Simulation summary

DFT-r2SCAN run on La2YNi2 [Cmmm] (remark: without LO-TO splitting) finished: ω_max(Γ) = 145 cm^-1
optB86b-vdW run on BaLu2Se3 [P-3m1] finished: density of states within about 0.2 eV of the Fermi energy = 0.434 states/eV per atom
DFT-r2SCAN run on Cd4Zn2S3Se3 [P3m1] (remark: without LO-TO splitting) finished: ω_max(Γ) = 321 cm^-1
DFT-r2SCAN run on BeZn4SeTe4 [Imm2], ε_biax = +1.5% in the (001) plane finished: volume = 26.5 Å³/atom
DFT-PBEsol run on titanium dioxide-B finished: static relative permittivity = 31.7 [experiment: TiO2 (rutile, P42/mnm): static permittivity = 85 (ceramic)]
DFT-r2SCAN run on Tl2MnSnS4 [I-42m] (remark: doubtful) finished: directionally averaged hole effective mass (harmonic mean) = 0.960 m_e
DFT-PBEsol run on Mg2Ag4Si2SeS7 [Pm] finished: polycrystalline transverse sound velocity = 2.034 km s⁻¹, ΘD (elastic) = 246.1 K
Stillinger-Weber (force field) run on Cd2Zn3S3Se2 [Imm2], ε_biax = +1% in the (010) plane finished: volume = 23.2 Å³/atom
DFT-HSE06 run on RbCdIrI3BrCl2 [P1] finished: avg. distance from I to its 2 NNs = 2.800 angstrom
DFT-HSE06 run on Ti6Nb2VZn3 [Cmmm] finished: volume = 16.2 Å³/atom
DFT-PBEsol run on SrBePH [P3m1], keeping the CaBePH lattice finished: calculated VBM–CBM gap = 1.10 eV
DFT-r2SCAN run on CaAgPO4 [I-4] (remark: without LO-TO splitting) finished: ω_max(Γ) = 1009 cm^-1
MACE-MPA-0 (machine-learned potential) run on HfTiSi [I4/mmm] finished: compression modulus = 153 GPa
vdW-DF3-opt1 run on NaIr2 [Fd-3m] finished: volume = 16.8 Å³/atom
DFT-PBEsol run on TaPd2 [Cmcm] finished: cell parameter a = 8.359 angstrom, unit-cell edge length b = 4.730 angstrom, c-axis length = 4.706 angstrom, mass density = 14.06 g/cm^3, average nearest-neighbor distance = 2.694 angstrom, avg. distance from Pd to its 10 NNs = 2.755 angstrom
MACE-MPA-0 (machine-learned potential) run on YZn2Ge2 [P-3m1] finished: compression modulus = 71 GPa